Simulation summary

According to DFT (r2SCAN), Zn2AsO5H (Pnnm) has a largest phonon frequency in the Brillouin zone of 3742 1/cm, a DOS-weighted average phonon frequency ωav of 516 1/cm, a Debye temperature θD from the average phonon frequency of 990 K, a max. phononic bandgap width of 2817 1/cm, a ZPVE of 96.0 meV atom⁻¹ and a cV(298 K) of 0.550 J g⁻¹ K⁻¹. At the r2SCAN+rVV10 level, ordered CdSnAs0.5P1.5 (C2) shows a largest phonon frequency in the Brillouin zone of 353 1/cm, a highest long-wavelength LO phonon frequency ωLO of 353 1/cm, a DOS-weighted average phonon frequency ωav of 186 1/cm, a Debye temperature θD from the average phonon frequency of 358 K, a max. phononic bandgap width of 30 1/cm and a ZPVE of 34.7 meV atom⁻¹. At the r2SCAN+U level, Ru2CoBa3O9 (P-3m1) shows a largest phonon frequency in the Brillouin zone of 713 1/cm, a DOS-weighted average phonon frequency ωav of 302 1/cm, a Debye temperature θD from the average phonon frequency of 580 K, a max. phononic bandgap width of 51 1/cm, a ZPVE of 56.2 meV atom⁻¹ and a cV(298 K) of 0.375 J g⁻¹ K⁻¹. According to DFT (r2SCAN), AlNaO2 (Pna21) has a largest phonon frequency in the Brillouin zone of 922 1/cm, a highest long-wavelength LO phonon frequency ωLO of 922 1/cm, a DOS-weighted average phonon frequency ωav of 409 1/cm, a Debye temperature θD from the average phonon frequency of 785 K, a max. phononic bandgap width of 94 1/cm and a ZPVE of 76.1 meV atom⁻¹. According to r2SCAN+rVV10, Al2GeBr8 (C2/m) has a largest phonon frequency in the Brillouin zone of 461 1/cm, a highest long-wavelength LO phonon frequency ωLO of 459 1/cm, a DOS-weighted average phonon frequency ωav of 144 1/cm, a Debye temperature θD from the average phonon frequency of 276 K, a max. phononic bandgap width of 146 1/cm and a ZPVE of 26.7 meV atom⁻¹. At the r2SCAN+rVV10 level, MgInAlTe4 (I-4) shows a largest phonon frequency in the Brillouin zone of 341 1/cm, a highest long-wavelength LO phonon frequency ωLO of 341 1/cm, a DOS-weighted average phonon frequency ωav of 145 1/cm, a Debye temperature θD from the average phonon frequency of 279 K, a max. phononic bandgap width of 64 1/cm and a ZPVE of 27.0 meV atom⁻¹. At the r2SCAN+rVV10 level, MoRb2S4 (Pnma) shows a largest phonon frequency in the Brillouin zone of 514 1/cm, a highest long-wavelength LO phonon frequency ωLO of 514 1/cm, a DOS-weighted average phonon frequency ωav of 178 1/cm, a Debye temperature θD from the average phonon frequency of 341 K, a max. phononic bandgap width of 260 1/cm and a ZPVE of 33.1 meV atom⁻¹. According to r2SCAN+rVV10, In3PS3 (Pmn21) has a largest phonon frequency in the Brillouin zone of 381 1/cm, a highest long-wavelength LO phonon frequency ωLO of 381 1/cm, a DOS-weighted average phonon frequency ωav of 196 1/cm, a Debye temperature θD from the average phonon frequency of 377 K, a max. phononic bandgap width of 30 1/cm and a ZPVE of 36.5 meV atom⁻¹. According to DFT (r2SCAN), BaSbF5 (Pbcm) has a largest phonon frequency in the Brillouin zone of 537 1/cm, a highest long-wavelength LO phonon frequency ωLO of 537 1/cm, a DOS-weighted average phonon frequency ωav of 219 1/cm, a Debye temperature θD from the average phonon frequency of 420 K, a max. phononic bandgap width of 35 1/cm and a ZPVE of 40.7 meV atom⁻¹. At the r2SCAN+rVV10 level, Mg2In2Se5 (P-3m1) shows a largest phonon frequency in the Brillouin zone of 303 1/cm, a DOS-weighted average phonon frequency ωav of 150 1/cm, a Debye temperature θD from the average phonon frequency of 288 K, a max. phononic bandgap width of 22 1/cm, a ZPVE of 27.9 meV atom⁻¹ and a cV(298 K) of 0.316 J g⁻¹ K⁻¹. According to r2SCAN+rVV10, C4H6O4 (P21/c) has a largest phonon frequency in the Brillouin zone of 3097 1/cm, a highest long-wavelength LO phonon frequency ωLO of 3097 1/cm, a DOS-weighted average phonon frequency ωav of 1122 1/cm, a Debye temperature θD from the average phonon frequency of 2152 K, a max. phononic bandgap width of 1104 1/cm and a ZPVE of 208.6 meV atom⁻¹. According to r2SCAN+rVV10, IrMgKCl6 (P-31c) has a largest phonon frequency in the Brillouin zone of 338 1/cm, a highest long-wavelength LO phonon frequency ωLO of 338 1/cm, a DOS-weighted average phonon frequency ωav of 188 1/cm, a Debye temperature θD from the average phonon frequency of 361 K, a max. phononic bandgap width of 32 1/cm and a ZPVE of 35.0 meV atom⁻¹. According to DFT (r2SCAN), SrMg2As2O8 (P-1) has a largest phonon frequency in the Brillouin zone of 925 1/cm, a highest long-wavelength LO phonon frequency ωLO of 925 1/cm, a DOS-weighted average phonon frequency ωav of 398 1/cm, a Debye temperature θD from the average phonon frequency of 763 K, a max. phononic bandgap width of 199 1/cm and a ZPVE of 74.0 meV atom⁻¹. According to r2SCAN+rVV10, CsBaPS4 (Pnma) has a largest phonon frequency in the Brillouin zone of 585 1/cm, a highest long-wavelength LO phonon frequency ωLO of 585 1/cm, a DOS-weighted average phonon frequency ωav of 208 1/cm, a Debye temperature θD from the average phonon frequency of 400 K, a max. phononic bandgap width of 130 1/cm and a ZPVE of 38.7 meV atom⁻¹. According to DFT (r2SCAN), Ba3Si6O12N2 (P-3) has a largest phonon frequency in the Brillouin zone of 1129 1/cm, a highest long-wavelength LO phonon frequency ωLO of 1129 1/cm, a DOS-weighted average phonon frequency ωav of 480 1/cm, a Debye temperature θD from the average phonon frequency of 921 K, a max. phononic bandgap width of 128 1/cm and a ZPVE of 89.3 meV atom⁻¹. At the DFT (r2SCAN) level, CaMg2As2 (P-3m1) shows a largest phonon frequency in the Brillouin zone of 337 1/cm, a highest long-wavelength LO phonon frequency ωLO of 312 1/cm, a DOS-weighted average phonon frequency ωav of 189 1/cm, a Debye temperature θD from the average phonon frequency of 362 K, a max. phononic bandgap width of 0 1/cm and a ZPVE of 35.1 meV atom⁻¹. At the r2SCAN+rVV10 level, Bi2SrO4 (C2/m) shows a largest phonon frequency in the Brillouin zone of 687 1/cm, a highest long-wavelength LO phonon frequency ωLO of 687 1/cm, a DOS-weighted average phonon frequency ωav of 264 1/cm, a Debye temperature θD from the average phonon frequency of 506 K, a max. phononic bandgap width of 23 1/cm and a ZPVE of 49.1 meV atom⁻¹. At the DFT (r2SCAN) level, HgK3Rb3F8 (R-3m) shows a largest phonon frequency in the Brillouin zone of 340 1/cm, a DOS-weighted average phonon frequency ωav of 155 1/cm, a Debye temperature θD from the average phonon frequency of 296 K, a max. phononic bandgap width of 22 1/cm, a ZPVE of 28.7 meV atom⁻¹ and a cV(298 K) of 0.488 J g⁻¹ K⁻¹. At the r2SCAN+U level, SrMn3P4O14 (P21/c) shows a largest phonon frequency in the Brillouin zone of 1223 1/cm, a highest long-wavelength LO phonon frequency ωLO of 1223 1/cm, a DOS-weighted average phonon frequency ωav of 473 1/cm, a Debye temperature θD from the average phonon frequency of 907 K, a max. phononic bandgap width of 181 1/cm and a ZPVE of 87.9 meV atom⁻¹. At the DFT (r2SCAN) level, ordered ZnGeAs0.5P1.5 (C2) shows a largest phonon frequency in the Brillouin zone of 393 1/cm, a highest long-wavelength LO phonon frequency ωLO of 393 1/cm, a DOS-weighted average phonon frequency ωav of 228 1/cm, a Debye temperature θD from the average phonon frequency of 437 K, a max. phononic bandgap width of 31 1/cm and a ZPVE of 42.3 meV atom⁻¹. At the DFT (r2SCAN) level, SrAgC2O6 (C2/c) (remark: has imaginary modes; may be too low, without LO-TO splitting) shows a largest phonon frequency in the Brillouin zone of 1552 1/cm. According to r2SCAN+U, NiPtF6 (P-31c) has a largest phonon frequency in the Brillouin zone of 640 1/cm, a DOS-weighted average phonon frequency ωav of 315 1/cm, a Debye temperature θD from the average phonon frequency of 604 K, a max. phononic bandgap width of 157 1/cm, a ZPVE of 58.6 meV atom⁻¹ and a cV(298 K) of 0.437 J g⁻¹ K⁻¹. According to r2SCAN+rVV10, BaSbTe2F (P4/nmm) (remark: has imaginary modes; may be too low, without LO-TO splitting) has a largest phonon frequency in the Brillouin zone of 332 1/cm. According to DFT (r2SCAN), Be3ZnSe4 (P-43m) has a largest phonon frequency in the Brillouin zone of 564 1/cm, a highest long-wavelength LO phonon frequency ωLO of 564 1/cm, a DOS-weighted average phonon frequency ωav of 274 1/cm, a Debye temperature θD from the average phonon frequency of 526 K, a max. phononic bandgap width of 141 1/cm and a ZPVE of 51.0 meV atom⁻¹.